First-principles data

wurtzite ZnO doped with 66.7% Mg on the cation sites, (0001) film, biaxial strain ε = -1%, one quasi-random cation arrangement in a Mg₃₂Zn₁₆O₄₈ cell
functional: DFT-PBEsol
remark: not checked against measurements
electromechanical coupling kt²: 14.0 %

aqueous conversion of [Pb(NH3)2(OH)(H2O)]⁺ (distorted seesaw, singlet) to [Pb(NH3)2(OH)]⁺ (trigonal pyramidal, singlet), balancing H2O in the liquid state
functional: PBE0-D3(BJ)/SMD//B3LYP-D4 with no outer waters
remark: not checked against measurements
standard Gibbs energy change at 25 °C: -6.9 kJ/mol

β-Si₃N₄ (0001) facet functionalized with NH₂ at 6.0/nm² and NH at 6.0/nm², surface N atom (bonded to 2 H and Si, and to Al of the adsorbate; donating 2 H bonds to N; level with the adsorbate-free surface's top heavy atom) beside intact adsorbed AlMeCl2, adsorption density 0.67 nm⁻²
functional: r²SCAN+rVV10
shortest bond length N-H: 1.03 Å
longest bond length N-H: 1.04 Å
bond length N-Si: 1.80 Å
bond length N-Al (to the adsorbate): 1.95 Å
shortest hydrogen-bond length from H to its acceptor (donated to N): 1.86 Å

Si0.5Ge0.5(100)-(2×1), with one F on each dimer atom, etch step (*Ge)2SiF2 + HF(g) → (*Ge)SiF3 + *GeH (HF breaking the Si-Ge back bond; once the site has reacted with 1 F2), at a site where one Si atom starts bonded to F at 1.58, F at 1.59, Ge at 2.37, Ge at 2.37 Å, 1.22 nm² cell
functional: HSE06-D3(BJ)//r²SCAN+rVV10 with a ωB97M-V cluster correction
remark: not checked against measurements; one random arrangement of the alloy
adsorption energy before reaction (negative if bound): -0.45 eV
reaction energy (from the separated reactants to the product): -1.06 eV

(101) surface of α-cristobalite SiO₂ with 4.9 Q³ silanols/nm², band of the bend of CH bonded to two C (mixed with the motion of the slab's own bonds; the 7th highest in wavenumber of 7 such; one mode per cell) at the reacting site after the step O-H* + SiPh(OMe)3 → O-SiPh(OMe)2* + MeOH, supercell cross-section 1.6 nm²
functional: r²SCAN+rVV10
remark: not checked against measurements; the product may have lower forms; less sure, as it couples to atoms that were held
infrared intensity (per cell, field normal to the surface): 0.9 km/mol

gaseous AlH(OSiMe3), name: hydrido(trimethylsiloxo)aluminium
functional: ωB97M-V//ωB97X-D3(BJ)
Al 3p share of the orbital emptied by vertical ionization: 35 %
Al 3s share of the orbital emptied by vertical ionization: 34 %
H 1s share of the orbital emptied by vertical ionization: 14 %
O 2p share of the orbital emptied by vertical ionization: 8 %
share of the orbital emptied by vertical ionization that lies outside the free atoms' occupied shells: 6 %
root-mean-square radius of the orbital emptied by vertical ionization: 1.8 Å

conversion of surface-bound Sc(C5H5)2Cl and AlCl₃ into surface-bound Sc(C5H5)2 and AlCl₄ on the Al₃Sc(111) slab with mixed Al/Sc termination
functional: rev-vdW-DF2
remark: further bonds break past the saddle
Sc-Cl distance in the transition state (breaking bond): 2.69 Å
Cl-Al distance in the transition state (forming bond): 2.94 Å
magnitude of the transition state's imaginary frequency (rigid slab): 50 cm-1
net Bader charge on the adsorbate in the transition state: -1.15 e
zero-point correction to the forward barrier: -0.03 eV

tetragonal (P42/nmc) HfO2 with Sc on 12.5% of the cation sites and compensating vacancies on 3.12% of the O sites, clamped to the polar phase's (111) plane at -2% biaxial strain, in its own lowest orientation, one quasi-random Hf28Sc4O62 cell
functional: DFT (LDA)
remark: not checked against measurements; the tetragonal cell is distorted, and is tetragonal only on average
shortest edge of the pseudocubic cell: 5.000 Å
middle edge of the pseudocubic cell: 5.003 Å
longest edge of the pseudocubic cell: 5.065 Å

thermal ALD of Ni2Si on Ni-terminated δ-Ni2Si(100) (axes b < a < c) from Ni(iPr-amd)2, then SiH2Cl2, doses: 10 Pa for 2 s then 100 Pa for 10 s, with 5 s purges, iPr-amd: N,N'-diisopropylacetamidinate
functional: a mean-field microkinetic model on optB88-vdW//rev-vdW-DF2 (worse than guessing on published processes)
remark: this model missed its lab check; growth from the precursor alone may be false; the model has no sink for the precursor's carbon, so any that stays limits growth; some by-products' volatility is assumed; unlimited, CVD-like growth from an endless supply of gas, off the film's composition, with solid C favoured; the amount may depend on the film's assumed reach
net Ni growth per cycle (200 °C): 56 atoms/nm²
net Si growth per cycle (200 °C): 67 atoms/nm²

diamond cubic Si [Fd-3m], interstitial C next to interstitial F, in its lowest form at each charge
functional: hybrid DFT (HSE06)
relaxation volume (charge 0): 15.6 Å³
slope of the formation energy with tensile biaxial strain in the (001) plane (charge 0, minimum over orientations): -194 meV/%
slope of the formation energy with tensile biaxial strain in the (001) plane (charge 0, maximum over orientations): 28 meV/%
slope of the formation energy with tensile strain under uniaxial stress along [110] (charge 0, minimum over orientations): -115 meV/%
slope of the formation energy with tensile strain under uniaxial stress along [110] (charge 0, maximum over orientations): 56 meV/%

HfO₂ [Pca2₁], Al-for-Hf substitution (AlHf), +1 charge state, S = 1, near-C1 symmetry
functional: DD-PBE0 on HSE06 geometries
remark: a lower, rearranged state exists; the electron may be partly the host's own
net spin on all the Al atoms: -0.01 electrons
net spin on all the Hf atoms: -0.04 electrons
net spin on all the O atoms: 2.06 electrons

amorphous In-Ga-Zn oxide (In:Ga:Zn = 2:1:2), In atom (with a share of the trapped electrons; neighbours O at 2.09, 2.15, 2.26 and 2.35 Å; nearest metal In at 2.81 Å; 2.55 Å from the defect) at interstitial H (charge -1; as a hydroxyl; nearest metals Zn at 2.3 Å, Zn at 2.4 Å, In at 2.5 Å, In at 2.7 Å and In at 3.3 Å)
functional: DFT (r2SCAN)
remark: a learned potential made the glass; metals trap two of the electrons, and in HSE06 such forms are almost never as stable as charge +1; includes a lasting rearrangement of the glass
gain of s electrons in the atom's sphere (relative to the same atom without the defect): 0.11

gas-phase reaction B(NH2)2(NMe2) → B(NH2)2 + NMe2
functional: PBE0-D3(BJ)
B-N distance to the leaving ligand in the reactant: 1.428 Å
total Wiberg-Mayer bond order to the leaving ligand: 1.12
relaxed force constant of the bond that breaks: 551 N/m
Bader charge on the leaving ligand in the reactant: -0.75 e
electronic dissociation energy to unrelaxed fragments: 478 kJ/mol

cation-deficient wurtzite Zn₀.₆₇Mg₀.₃₃O with 4.17% of cation sites vacant to compensate Al on 8.33% of cation sites, no applied stress, one SQS realization with cell contents Zn₂₆Mg₁₆Al₄O₄₈
functional: r²SCAN+rVV10
remark: not checked against measurements
lattice constant a: 3.230 Å
lattice constant c: 5.079 Å

aqueous cleavage of the B-O bond of [B(OH)3-OSiH3]⁻ (a cluster model of borosilicate glass) by water (helped by H3PO4), with 3 extra water molecules treated explicitly, 1 mol L⁻¹ etchant, via a dissociative pathway
functional: ωB97M-V/C-PCM//B3LYP-D4
remark: this method missed its lab check
Gibbs energy barrier at 25 °C (largest rise from the reactants or any minimum reached first): 46.7 kJ/mol
log10 of the Eyring rate per bond in s⁻¹ (25 °C, 1 mol/L of etchant): 4.6

amorphous Al₂O₃ with a surface OH density of 7.2 nm⁻², N atom (bonded to 2 C and Mo, and to Al of the surface) of intact adsorbed Mo(NMe2)4, adsorption density 0.90 nm⁻²
functional: HSE06 ΔSCF on r²SCAN+rVV10 geometries
remark: its lab check passed, but had no case like this; one small patch, and a learned potential made the glass; the surface is metastable, as it has a lower form; at best metastable, as a reacted form is lower
core-level N 1s binding energy (from the vacuum level of the adsorbate-free surface, calibrated to one measured line): 403.81 eV